Calculated properties

Sc₂GeTe₄ [C2/m]; HSE; calculated minimum direct energy gap: 1.27 eV; calculated Eg (with SOC): 0.69 eV